Calculated properties

PBEsol gives the (1 0 0) surface of Ca2Zn3 (Immm, no. 71) (8.8 Å film) a computed band gap of 0.00 eV. MACE-MPA-0 (machine-learned potential) predicts that Ni substituting for Rh (next to 6 Al and 3 U) in URhAl (P-62m) (1 in 9) has a substitution energy of 0.77 eV. r2SCAN+D3(BJ) predicts that an isolated sheet of MoReS3Te (Pmn2_1, no. 31) (4 layers) has a mean distance to the nearest neighbour of 2.447 Å, a height between the outermost atoms of 22.71 Å and a mean spacing of the layers of 6.426 Å. r2SCAN gives an Au-for-Cu substitution in NiCuAl2 (Fm-3m, no. 225) (1 in 8) a lattice constant a of 5.843 Å, a mean distance from the doped site to its 8 nearest neighbours of 2.597 Å and a change in volume per atom of 1.742 %.